DFT results

r2SCAN0 run on tetragonal HgSiO3 [No. 82] finished: E_form = -1.9 eV/atom
derived from AMSET without the carriers' screening of phonons (r2SCAN's bands fitted to HSE06's, with spin-orbit coupling), and from the phonons' Boltzmann equation (r2SCAN+rVV10) run on triclinic ordered Tl2SiTe2.5Se0.5 [No. 2] finished: n-type zT_max at 600 K with κ_lat extrapolated from 300 K = 1.59
r²SCAN run on orthorhombic TiMo2C2 [No. 63] finished: relative width of the superconducting gap distribution on the Fermi surface in r2SCAN, with any spin-orbit coupling correction = 41 %, intrinsic London penetration depth from r²SCAN, with any correction for spin-orbit coupling = 63 nm, ξ0 (clean limit, r2SCAN + any SOC correction) = 13 nm, product λ⟨ω²⟩ of EPC constant and mean square phonon frequency in r2SCAN, with any SOC correction = 1027 meV², α²F-weighted log-average phonon energy from r2SCAN, including any correction for SOC = 18.6 meV
r²SCAN run on Ti3TcZn [I4mm] finished: modulus of rigidity (G) = 61.6 GPa, modulus of elasticity = 162 GPa
G0W0@HSE06 (with r2SCAN's spin-orbit coupling added) run on tetragonal Ra2HfO4 [No. 139], start: HSE06 finished: spin-orbit-corrected minimum direct gap from HSE06-based G₀W₀ = 5.70 eV, smallest vertical gap relative to the band gap Eg, both from HSE06-based G₀W₀ with spin-orbit effects included = 0.07 eV
Boltzmann equation in PET-MAD, on a structure that the potential relaxed and DFT didn't run on tetragonal CuPt2BS4 [No. 132], temperature: 300 finished: wave-like tunneling fraction of κL at room temperature from the Boltzmann transport equation with a machine learning potential = 1.33 %, fractional four-phonon scattering rate Γ4/Γ_tot of heat-carrying phonons at room temperature from the Boltzmann transport equation (BTE) using an ML interatomic potential = 7.4 %, phonon mean free path at which the normalized cumulative κL reaches 0.5 (BTE with an MLFF, T = 300 K) = 128.6 nm, aa component of the lattice thermal conductivity tensor at room temperature (phonon Boltzmann equation, ML interatomic potential) = 19.89 W m⁻¹ K⁻¹, lattice thermal conductivity along the b axis at room temperature from the Boltzmann transport equation with a machine-learning potential = 19.89 W m⁻¹ K⁻¹, c-axis lattice thermal conductivity at room temperature from the Boltzmann transport equation with a machine-learned potential = 12.41 W m⁻¹ K⁻¹
r2SCAN+U run on Ba2PtTiO6 [Fm-3m] finished: E_form = -2.6 eV/atom
HSE06 run on monoclinic Mn3NbO8 [No. 12] finished: calculated band-gap energy = 1.4 eV
r²SCAN run on Sc2GaSi [P21/m] finished: modulus of rigidity (G) = 67 GPa, modulus of elasticity = 163 GPa
r2SCAN+rVV10 run on cubic TlGeO3 [No. 221], (310) slab finished: E_surf = 0.8 J m⁻²
HSE06 run on orthorhombic Cu2OF2 [No. 70] finished: calculated band-gap energy = 4.1 eV
HSE06 run on RhP2 [Pbca] finished: calculated band-gap energy = 1.0 eV; vs measured: RhP2 (P21/c): optical gap 1.0 eV (300 K, direct, approximate)
r2SCAN+rVV10 run on orthorhombic NaBr2Cl [No. 62] finished: E_form = -1.0 eV/atom
r2SCAN+U run on Bi2Ni2O7 [R-3m] finished: net magnetization = 0.3 μ_B/atom
HSE06 run on hexagonal Ca2CuZn2P3 [No. 194], wavelength: 248 finished: real part of the complex refractive index at 248 nm from HSE06 bands = 2.45, birefringence at 248 nm from the HSE06 band structure = 0.427
r2SCAN+rVV10 run on rhombohedral LaBiOSe2 [No. 166] finished: E_form = -1.9 eV/atom
r²SCAN run on hexagonal TiMo2ZnC2 [No. 194], (10-12) slab finished: workfunction = 3.8 eV
r²SCAN run on tetragonal GaAl2N3 [No. 119], temperature: 300 finished: highest principal lattice thermal conductivity (LTC) at room temperature from an r2SCAN phonon BTE calculation = 150.99 W m⁻¹ K⁻¹, Tr(κL)/3 of the isotopically pure material at room temperature (BTE, r2SCAN functional) = 134.27 W m⁻¹ K⁻¹, r2SCAN BTE 4ph share of heat-carrying phonon scattering at room temperature = 1.9 %, thermal-conductivity-weighted median phonon mean free path at room temperature from r2SCAN BTE calculations = 244.1 nm, κL along a at room temperature (BTE, r2SCAN) = 150.99 W m⁻¹ K⁻¹, lattice thermal cond. κ_latt ∥ b (T = 300 K, r2SCAN, Boltzmann eq.) = 150.99 W m⁻¹ K⁻¹
r²SCAN run on tetragonal Tm5Mg2S8 [No. 139], (110) slab finished: E_surf = 0.6 J m⁻²
r²SCAN run on rhombohedral LaAgTi2O6 [No. 155] finished: E_form = -3.0 eV/atom
PBEsol run on tetragonal Ba4HgSi [No. 79] finished: average volume per atom = 40 Å3/atom
Boltzmann equation in r2SCAN+U run on monoclinic Mg12HfV4O18 [No. 10], temperature: 300 (remark: without scattering by spins) finished: directionally averaged κL at room temperature (BTE, r2SCAN+U) = 13.24 W m⁻¹ K⁻¹, lattice thermal conductivity along the least conductive direction at room temperature (r2SCAN+U) = 6.94 W m⁻¹ K⁻¹, lattice thermal conductivity anisotropy κ_max/κ_min at room temperature (r2SCAN+U) = 2.8
PBEsol run on LiNiRhSb [P4/nmm], (101) surface, no spin finished: E_surf = 1.3 J m⁻²
r²SCAN run on tetragonal Nb2RuB2 [No. 128] finished: calculated band-gap energy = 0.0 eV
r²SCAN run on Ca3FeN3 [P63/m], (10-12) surface finished: E_surf = 1.1 J m⁻²
r²SCAN run on YFe3IrAs12 [R-3] finished: theoretical density = 7.73 g/cm³, crystal binding energy relative to isolated atoms = 3.89 eV/atom
r²SCAN run on trigonal Dy2O2Se [No. 164] finished: electronic dielectric permittivity εel (r2SCAN meta-GGA) = 5.12
r²SCAN run on trigonal Cu2AgSi3P3S3 [No. 157] finished: net magnetization = 0.0 μ_B/atom
r²SCAN run on tetragonal AgAuGaAlTe4 [No. 82], temperature: 300 finished: κL,c(300 K) from DFT (r2SCAN) + phonon BTE = 0.36 W m⁻¹ K⁻¹
HSE06 run on monoclinic Li3Ti5Co3Ni2Ge5 [No. 5] finished: calculated band-gap energy = 1.4 eV
r2SCAN+rVV10 run on tetragonal Th2Bi3Te [No. 99] finished: E_form = -0.9 eV/atom
HSE06, on the structure from r2SCAN+U run on NaGdFe2Ti4O12 [P42mc] finished: ε∞ = 5.39